## amorphous-phase InGaZnO4, O atom (bonded to 2 Ga and 1 Zn at 1.87 to 2.00 Å), defect-free, quenched sample 1
DFT-r2SCAN results
remark: such values missed their lab check; a learned potential made the glass
C_Q (e²qQ/h) of ¹⁷O: 5.43 MHz
electric field gradient asymmetry parameter: 0.46